Simulation summary

HLE17 gives SmSeO3Cl in Pnma, No. 62 a theoretical width of the largest electronic gap close to EF of 3.718 eV and a theoretical ε(lowest unoccupied) − ε(highest occupied) of 0.268 eV. r²SCAN gives RbCuH2 in Fd-3m, No. 227 a ΔHf of -0.14 eV atom⁻¹. When Fe2O3 (α, corundum, R-3c) is measured, the ordered moment is 5 μB (for Fe). TM predicts that diiron trioxide in R-3c, No. 167 has a DOS near EF (about ±0.4 eV) of 0.421 states/eV per atom, an electron spin polarization in an energy window around EF of -92.92 % and a max. atomic spin moment ms of 0.948 μ_B. PBEsol+DMFT gives Sr2Ni2S5O in Amm2, No. 38 a highest long-lived on-site d-electron moment in the paramagnetic (PM) phase of 0.150 μ_B, a max. instantaneous d moment of 1.066 μ_B and a quasiparticle mass renormalisation of 1.183. HSE06 gives the neutral carbon interstitial in Bi4As3 in R-3m, No. 166 (28-atom cell, Bi-rich) (remark: doubtful: it includes the strain energy of another functional's geometry) a defect formation energy of 2.66 eV. HSE06 gives the (110) surface of ScAgZn2 in F-43m (4.5 Å film) a theoretical VBM–CBM gap of 0.00 eV. HSE06 gives the (100) surface of IrCo2Pt in P4/nmm (3.7 Å film) a DOS near EF (about ±0.2 eV) of 0.322 states/eV per atom and an electron spin polarization in an energy window around EF of -5.04 %. HSE06 gives rubidium on the cesium site in Cs2MgSnTe4 in I-42m, No. 121 (1 in 8) a theoretical width of the largest electronic gap close to EF of 2.006 eV and a theoretical ε(lowest unoccupied) − ε(highest occupied) of 2.006 eV. HISS gives the (010) face of Ag2TlAsS4 in I222, No. 23 (10.2 Å film) a theoretical min. direct gap of 2.615 eV. MACE-MPA-0 (machine-learned potential) gives nitrogen on the oxygen site (4-fold site) in BaCaCuBiO5 in P4mm, No. 99 (1 in 20) a substitutional energy of 4.28 eV. r2SCAN+D3(BJ) gives silver on the germanium site in orthorhombic perovskite zinc metagermanate (1 in 8) a net spin magnetization integrated over the cell of 1 μ_B and a max. atomic spin moment ms of 0.324 μ_B. LDA gives In4SbSe3 in I4/mmm, No. 139 a DOS near EF (about ±0.2 eV) of 0.357 states/eV per atom. HSE06 predicts that germanium on the indium site (site 2 of 2) in In4Ga2P3Sb3 in P1, No. 1 (1 in 8) has a theoretical ε(lowest unoccupied) − ε(highest occupied) of 0.000 eV. r2SCAN+SOC predicts that Y3GeTe2 in Immm, No. 71 has a DOS near EF (about ±0.4 eV) of 0.325 states/eV per atom. SCAN+rVV10 predicts that the (001) face of Sc2SbS in Pnma, No. 62 (6.5 Å film) (remark: doubtful: it includes the strain energy of another functional's geometry) has a surface energy γ of 1.58 J/m2. WC gives manganese on the cobalt site (site 2 of 2) in Co4Pt5Ni in P4/mmm, No. 123 (25% Mn) a DOS near EF (about ±0.4 eV) of 1.208 states/eV per atom, an electron spin polarization in an energy window around EF of -41.47 %, a net spin magnetization integrated over the cell of 11.96 μ_B and a max. atomic spin moment ms of 3.663 μ_B.